[DFT (r2SCAN)] hexagonal zirconium boride (ZrB2) in P6/mmm, AlB2 prototype, fully relaxed shear in the (11-20)[0001] slip system: shear force per unit deformed area at 1.4% shear strain = 3.60 GPa, shear force per unit deformed area at 3.5% shear strain = 8.95 GPa, shear force per unit deformed area at 7% shear strain = 17.6 GPa, shear force per unit deformed area at 10.5% shear strain = 25.7 GPa, shear force per unit deformed area at 14% shear strain = 32.9 GPa, shear force per unit deformed area at 17.5% shear strain = 39.1 GPa
[transition-state theory on rev-vdW-DF2//r2SCAN+rVV10] clean W(110) surface, reaction HfCl4 → HfCl3* + Cl* at a full inhibitor layer of methanethiol (bound by MeSH → CH3S* + ½ H2; 8.1 per nm²), in-plane cell area 1.48 nm², pressure of the gas 10 Pa (remark: not checked against measurements; a product has no bond to the surface, and might desorb; other bonds change too; the inhibitors move aside, over an unknown barrier; the product can fall back, so it assumes a further step that takes 1 s; with estimated vibrations): base-10 logarithm of the per-site net rate in s⁻¹ at 150 °C, assuming no competing reactions = -6.0, base-10 logarithm of the per-site net rate in s⁻¹ at 250 °C, assuming no competing reactions = -7.5, base-10 logarithm of the per-site net rate in s⁻¹ at 350 °C, assuming no competing reactions = -8.5
[r2SCAN+rVV10] HCl-treated ZnO(10-10) (wurtzite, bare before treatment, 8.9 molecules adsorbed per nm²), 1.34 nm² supercell (remark: a rebuilt layer, which a real surface needn't reach): mean q_Bader(Zn) before modification, lifted surface Zn bonded to 4 added Cl atoms = 1.24 e, mean q_Bader(Zn) after modification, lifted surface Zn bonded to 4 added Cl atoms = 1.18 e
[r2SCAN+rVV10] bare RuO2(110) slab, reaction aniline → C6H6N* + H* (by C-H scission), surface cell area 1.18 nm² (remark: r2SCAN+rVV10's magnetism here may be an artefact): length of the H-O bond created by the reaction, measured in the product = 0.97 Å
[r2SCAN-D4//ωB97X-D3(BJ)] gas-phase ion-pair formation e⁻ + HfF(NMe2) → Hf(NMe2)⁺ + F⁻ + e⁻ (remark: not checked against measurements): thermochemical reaction threshold ΔE(0 K) = 9.32 eV
[hybrid DFT (HSE06)] V_O near the a-HfO2/a-InGaZnO4 interface, 4.1 Å deep in the a-InGaZnO4 layer measured from interface 2, bonded to 1 Ga and 3 In (remark: one site in one model; the defect moves or rebonds away from this site): total spin magnetic moment (q = +2) = 0.00 μB, closest Ga···In approach across the vacancy at charge state +2 = 3.10 Å
[DFT (r2SCAN)] low-density amorphous InGaZnO4 (5.53 g/cm³), In atom (bonded to 5 O; 3.95 Å from the defect) at an O vacancy (charge +2; the missing O was bonded to 1 In, 1 Ga and 1 Zn; nearest metals Ga at 1.8 Å, Zn at 1.8 Å, In at 2.2 Å, Zn at 2.8 Å and Zn at 3.3 Å) (remark: such values missed their lab check, which had only other elements; a learned potential made the glass; the sign means little, as η is near 1): quadrupole coupling constant C_Q of ¹¹⁵In = 267 MHz, EFG asymmetry parameter η = 0.97
[hybrid DFT (HSE06)] tetragonal (P42/nmc) Hf0.5Zr0.5O2 with uncompensated vacancies on 4.69% of the O sites, stress-free, one quasi-random Hf16Zr16O61 cell (remark: not checked against measurements): theoretical E_gap (counting any defect levels) = 1.81 eV
[DFT (r2SCAN)] amorphous In-Ga-Zn-O (In:Ga:Zn = 2:1:3), O atom (neighbours Ga at 1.77 Å (which has 4 O), Zn at 1.88 Å (4 O), Zn at 1.97 Å (4 O)), no defects, quench #2 (remark: not checked against measurements; a learned potential made the glass): O 1s XPS binding energy shift (initial-state approximation) referenced to the mean of all O sites in the defect-free film = -0.43 eV
[HSE06-D3(BJ)//r2SCAN+rVV10] H-terminated Ge(110) (one H per surface Ge atom), etch step (*Ge)(*GeH)2GeH + HBr(g) → (*Ge)(*GeH)GeHBr + *GeH2 (HBr breaking the Ge-Ge chain bond), cell area 1.36 nm² (remark: not checked against measurements): adsorption energy of the pre-reaction complex (negative if exothermic) = -0.21 eV, product energy relative to the separated reactants = 0.19 eV
[PBE0-D3(BJ)//ωB97X-D3(BJ)] gas-phase fragmentation of N2F2 into two identical NF units, parent molecule: difluorodiazene (remark: not checked against measurements): dissociation energy at 0 K = 3.74 eV
[PBE0-D3(BJ)/SMD//B3LYP-D4] the aqueous cleavage of the Ta-O bond of TaO(OH)2-OTaO(OH)2 (a cluster model of Ta2O5) by acetic acid, 3 further explicit waters, etchant at 1 mol/L, a path on which the metal first binds the new group (remark: this method missed its lab check; the metal has fewer neighbors than in many solids, so may react far more easily than its film; the metal may hold too few waters; ωB97M-V's barriers on metals are below measured ones; forms with a further bridge, which can be much lower, were left out): Δ‡G at 25 °C (greatest increase from the reactants or any preceding local minimum) = 71.5 kJ/mol, log10 k (Eyring, per bond, k in s⁻¹, 25 °C, 1 M etchant) = 0.3